Calculated properties

(010) Hf4CN surface (Cmmm), film thickness 15.1 Å by LDA → calculated bandgap energy 0.00 eV
zinc gallium selenide (ZnGa2Se4) (P-42m), point defect As_Se, substituted fraction x = 1/16 by r2SCAN → energy of substitution 1.64 eV
CdMgZn4O6 (Cm) by MACE-MPA-0+D3(BJ) (machine-learned potential) → Hill shear modulus 33.34 GPa, polycrystalline Young's modulus (Hill) 91.78 GPa, max. Γ phonon freq. (computed cell) 569.4 cm^-1, excess enthalpy over a mechanical mixture of Cm CdZn5O6 and Cm CdMg5O6 -0.587 meV atom⁻¹, Voigt-Reuss-Hill Poisson ratio ν_VRH 0.377, aggregate compressional wave velocity V_P 5.601 km s⁻¹
(100) ordered InP0.6Sb0.4 surface (C2), film thickness 9.7 Å by PBEsol → IP 4.45 eV
Ni2AlSi2Ge (P2_1) by HSE06 → calculated bandgap energy 0.00 eV
(11-20) RhPtCu2 surface (R3m), film thickness 6.6 Å by HSE12 (remark: doubtful: it includes the strain energy of another functional's geometry) → γ_surf 1.89 J m-2
BaCdP2O7 (P-1) by HSE06 → a-axis lattice constant 5.681 Å, cell parameter along the b axis 7.090 Å, unit cell dimension c 7.691 Å
Fe3Co2Ni (P4mm) by r2SCAN (remark: doubtful: it includes the strain energy of another functional's geometry) → ΔE_f 0.03 eV per atom
ordered BaSbAs1.5P0.5 (P1) by r2SCAN → ΔE_f -0.75 eV per atom
(010) ordered InP0.25As0.75 surface (Cm), film thickness 6.4 Å by r2SCAN → IP 5.20 eV
TiNb2Pt (P4_2/mmc), point defect Nb_Ti^×, 32-atom simulation cell, with respect to the elemental phases by HSE06 (remark: doubtful: it includes the strain energy of another functional's geometry) → energy of formation 0.33 eV
Pd3Tl2SeS (R3m) by PET-OMAD-S (machine-learned potential) → Hill shear modulus 20.86 GPa, polycrystalline Young's modulus (Hill) 56.40 GPa, max. Γ phonon freq. (computed cell) 334.9 cm^-1, excess enthalpy over a mechanical mixture of R-3m Pd3Tl2Se2 and R-3m Pd3Tl2S2 1.581 meV atom⁻¹, Voigt-Reuss-Hill Poisson ratio ν_VRH 0.352, aggregate compressional wave velocity V_P 3.012 km s⁻¹
(001) IrIn2O6 surface (Pnnm), film thickness 13.1 Å by HSE06 → calculated bandgap energy 0.00 eV
MgZr3C2 (P63/mmc), B substituting for C, 1 in 12 by r²SCAN+D3(BJ) → energy of substitution 1.20 eV
NbMoWPt2Si6 (Cm) by HSE06 → DOS within ~0.4 eV of E_F 0.339 states/eV per atom, excess enthalpy over a mechanical mixture of Cm NbMo2Pt2Si6 and Cm NbW2Pt2Si6 0.572 meV atom⁻¹
(010) LaPTe surface (Pnma), film thickness 8.0 Å by PBEsol → CBM depth below vacuum 4.17 eV
AgInPtO4 (Imma), point defect Hg_Ag, substituted fraction x = 1/4 by TPSS → calculated HOMO-LUMO energy gap ΔE_HL 0.000 eV
(010) FrHPo surface (Amm2), film thickness 6.2 Å by r2SCAN → slab thickness between the outermost nuclei 6.497 Å, shortest interatomic distance 0.750 Å
ordered SrZn2Sn0.5Si1.5 (P-4m2) by PET-OMAD-S (machine-learned potential) → volume per atom 19.8 A^3/atom
CsRbLi2Mo2O8 (P3) by LDA (remark: doubtful) → electron effective mass m* 6.22 mₑ
BaY2S3 (P-3m1), Sc substituting for Y, 1 in 8 by r²SCAN+SOC (remark: doubtful: it includes the strain energy of another functional's geometry) → energy of substitution 0.61 eV
In4Ga3P6As (Imm2), point defect Sb_P (site 6 of 6), substituted fraction x = 1/12 by r2SCAN → energy of substitution 0.72 eV
(0001) TaPd3 surface (P6_3/mmc), film thickness 11.5 Å by HSE06 → calculated bandgap energy 0.00 eV
Pd2Al (Pnma), (001) surface, 7.8 Å film by HSE03 → work function φ 4.44 eV